Computed values

reaction SiCH3* → CH3* + Si* on Si-terminated C54-TiSi2(111)
functional: rev-vdW-DF2
remark: this method missed its lab check; the surface itself rearranges
reaction barrier measured from the adsorbed reactant: 1.36 eV

breakdown of CNH2 already adsorbed on Co/Si-terminated CoSi(100) into NH2* and adsorbed C
functional: RPBE//rev-vdW-DF2
reaction barrier measured from the adsorbed reactant: 1.62 eV

CH3NCH2* → CH3NCH* + H* on N/Ti-terminated TiN(100)
functional: r2SCAN+rVV10//rev-vdW-DF2
remark: the same calculation in rev-vdW-DF2 missed its lab check
reaction barrier measured from the adsorbed reactant: 1.11 eV
transition-state level on the energy profile, with the gas-phase reactant as zero: -0.05 eV

reaction Hf(N(CH3)2)3N* → Hf(N(CH3)2)2N* + N(CH3)2* on Hf/N-terminated HfN(100)
functional: optB88-vdW//rev-vdW-DF2
remark: the same calculation in rev-vdW-DF2 missed its lab check; the program warned about an electronic state
reaction barrier measured from the adsorbed reactant: 1.12 eV

ligand dissociation step Ru[C(CH2)3](CO)(ad) → Ru(CO)(ad) + C(CH2)3(ad) at the (10-15) face of Ru, tmm: trimethylenemethane
functional: rev-vdW-DF2
remark: this method missed its lab check
reaction barrier measured from the adsorbed reactant: 0.74 eV

CH3CH(CH3)N* → CH3C(CH3)N* + H* on the Al-terminated θ-CuAl2(001) surface
functional: optB88-vdW//rev-vdW-DF2
remark: the same calculation in rev-vdW-DF2 missed its lab check
reaction barrier measured from the adsorbed reactant: 1.02 eV

Al(N(CH3)2)2(Cp)* → Al(N(CH3)2)(Cp)* + N(CH3)2* on the Al/Sc-terminated Al3Sc(111) surface
functional: RPBE//rev-vdW-DF2
reaction barrier measured from the adsorbed reactant: 0.60 eV
transition-state level on the energy profile, with the gas-phase reactant as zero: 0.45 eV

the reaction MoO(OH)Cl2* → MoO2Cl2* + H* on Mo(111)
functional: RPBE//rev-vdW-DF2
reaction barrier measured from the adsorbed reactant: 0.93 eV

dissociation of adsorbed COH into CO* and H* on Si-terminated Mo5Si3(110)
functional: optB88-vdW//rev-vdW-DF2
remark: the same calculation in rev-vdW-DF2 missed its lab check
reaction barrier measured from the adsorbed reactant: 1.05 eV

bromine transfer from adsorbed SiBr3Cl to the Si-terminated TiSi(210) surface (b < c < a setting) to form adsorbed SiBr2Cl
functional: RPBE//rev-vdW-DF2
remark: the saddle is mainly another motion than the bond's breaking; the reactant is unbound in this method, so this means little
reaction barrier measured from the adsorbed reactant: 0.27 eV

*CH3OH → *CH2OH + *H on Rh(111) predosed with chlorine to 7.0 atoms nm⁻², 1.01 nm² cell
functional: RPBE//rev-vdW-DF2
remark: the reactant is unbound in this method, so this means little
reaction barrier measured from the adsorbed reactant: 1.16 eV

the reaction CH3CH(CH3)NC(CH3)N* → CH3C(CH3)NC(CH3)N* + H* on Cu(111)
functional: rev-vdW-DF2
remark: this method missed its lab check
reaction barrier measured from the adsorbed reactant: 0.98 eV

CH2CH(O)CH2NC* dissociation to CH2CHCH2NC* + O* on Ni-terminated δ-Ni2Si(100) (cell axes ordered b < a < c)
functional: optB88-vdW//rev-vdW-DF2
remark: the same calculation in rev-vdW-DF2 missed its lab check
reaction barrier measured from the adsorbed reactant: 0.46 eV

OH(a) → H(a) + O(a) dissociation step on the Si-terminated Mo3Si(110) facet
functional: optB88-vdW//rev-vdW-DF2
remark: the same calculation in rev-vdW-DF2 missed its lab check
reaction barrier measured from the adsorbed reactant: 1.06 eV

elementary step cyclo[CH(SiH)CHCHCHCH]* → cyclo[CH(Si)CHCHCHCH]* + H* on ScSi(010) (Sc/Si termination, lattice parameters c < a < b)
functional: optB88-vdW//rev-vdW-DF2
remark: the same calculation in rev-vdW-DF2 missed its lab check; the program warned about an electronic state
reaction barrier measured from the adsorbed reactant: 0.48 eV

the reaction C2H6* → C2H5* + H* on Al/Co-terminated CoAl(110)
functional: rev-vdW-DF2
remark: this method missed its lab check
reaction barrier measured from the adsorbed reactant: 0.57 eV
transition-state level on the energy profile, with the gas-phase reactant as zero: 0.35 eV

SiI3CH2CHCH2* -> SiI2CH2CHCH2* + I* on RhSi(011) with the MnP structure, Si-terminated, in the b < a < c setting
functional: RPBE//rev-vdW-DF2
reaction barrier measured from the adsorbed reactant: 1.20 eV
transition-state level on the energy profile, with the gas-phase reactant as zero: 1.19 eV

reaction Ti(N(CH3)2)Cl* → Ti(N(CH3)2)* + Cl* on Al-terminated Al3Ti(110)
functional: r2SCAN+rVV10//rev-vdW-DF2
remark: the same calculation in rev-vdW-DF2 missed its lab check; may include the slab's own magnetism; the program warned about an electronic state
reaction barrier measured from the adsorbed reactant: 0.94 eV

reaction Mo(NH3)(Cp)* → Mo(NH3)* + (Cp)* on Mo/N-terminated β-Mo2N(001)
functional: r2SCAN+rVV10//rev-vdW-DF2
remark: the same calculation in rev-vdW-DF2 missed its lab check; DFT didn't follow the whole path
reaction barrier measured from the adsorbed reactant: 0.95 eV

dissociation of adsorbed COH into adsorbed CO and adsorbed H on the Ru/Si-terminated (110) surface of CsCl-type RuSi
functional: r2SCAN+rVV10//rev-vdW-DF2
remark: the same calculation in rev-vdW-DF2 missed its lab check
reaction barrier measured from the adsorbed reactant: 0.82 eV

CH3CH2CH2CH* → CH3CH2CH2C* + H* step on the Al-terminated γ-TiAl(110) slab
functional: r2SCAN+rVV10//rev-vdW-DF2
remark: the same calculation in rev-vdW-DF2 missed its lab check; the slab's lower magnetic state isn't used
reaction barrier measured from the adsorbed reactant: 0.43 eV

NbBr(a) → Nb(a) + Br(a) dissociation step on the Si-terminated NbSi2(10-12) facet
functional: optB88-vdW//rev-vdW-DF2
remark: the same calculation in rev-vdW-DF2 missed its lab check
reaction barrier measured from the adsorbed reactant: 1.05 eV

Ni(CH3CH(CH2)NC(CH3)NCH(CH3)CH3)* → Ni* + CH3CH(CH2)NC(CH3)NCH(CH3)CH3* over the Al/Ni-terminated NiAl (110) surface
functional: optB88-vdW//rev-vdW-DF2
remark: the same calculation in rev-vdW-DF2 missed its lab check; the saddle has no imaginary mode on a rigid slab
reaction barrier measured from the adsorbed reactant: 0.42 eV

the reaction CH3CCC(CH3)O* → CH3CCCCH3* + O* on Al-terminated RuAl(100)
functional: optB88-vdW//rev-vdW-DF2
remark: the same calculation in rev-vdW-DF2 missed its lab check
reaction barrier measured from the adsorbed reactant: 0.94 eV
transition-state level on the energy profile, with the gas-phase reactant as zero: -2.12 eV